DFT results

compound & symmetry & case & method & remark & result \\
\hline
Ru & P63/mmc & randomly placed interstitial C atoms, 6.2 per 100 lattice sites, atoms at rest, averaged over directions & r2SCAN + Kubo-Greenwood on PBEsol geometries & not checked against measurements & residual resistivity ρ0 22.7 μΩ·cm; ρ_res/c (c = defect concentration) 3.6 μΩ cm per % of sites \\
gas-phase ion-pair formation e⁻ + CHCl=CHCl → CHClCCl⁺ + H⁻ + e⁻ & - & parent molecule: (Z)-1,2-dichloroethylene & PBE0-D3(BJ)//ωB97X-D3(BJ) & not checked against measurements & minimum energy thermochemically required for the reaction at 0 K 12.61 eV \\
gaseous Hf(vinyl)Cl3⁻ & - & doublet, anion of: trichloro(vinyl)hafnium & ωB97X-D3(BJ) & - & zero point energy (ZPE) 1.189 eV \\
AlH(CH3)2Cl on Al/Ir-terminated IrAl(110) & - & - & optB88-vdW//rev-vdW-DF2 & the same calculation in rev-vdW-DF2 missed its lab check; a bond is so stretched that an adsorbate may be little more than its pieces & E_form using solid Al and CH4, HCl and H2 gases as references -2.42 eV \\
rhombohedral lithium niobate & No. 161 & phosphorus-on-lithium substitution, chemical potentials referenced to the elemental phases & r2SCAN with HSE06 band edges & not checked against measurements & formation energy with the Fermi level at midgap -0.48 eV; thermodynamically stable charge state at EF = E_VBM + Eg/2 4 e \\
gas-phase reaction Al(N(CH3)2)2(MeCp) → Al(N(CH3)2)(MeCp) + N(CH3)2 & - & - & rev-vdW-DF2//PBE0-D3(BJ) & not checked against measurements & molar enthalpy of reaction at 298 K 327.0 kJ/mol \\
monoclinic ZrO2 & P21/c & Sn on Zr's site, charge +1, spin 1/2, about C1 symmetry, nucleus: O with 3 Zr at 2.05 to 2.22 Å, 2.65 Å from the atom with the most spin & r2SCAN on HSE06 geometries & - & ¹⁷O quadrupolar coupling constant CQ -2.09 MHz; spin-up minus spin-down electron count in the atom's Voronoi cell 0.108 electrons \\
gas-phase dissociative ionization e⁻ + Si(iBu)Cl3 → SiCl3 + iBu⁺ (rearranged) + 2 e⁻ & - & - & ωB97M-V//ωB97X-D3(BJ) & not checked against measurements & minimum energy thermochemically required for the reaction at 0 K 10.32 eV \\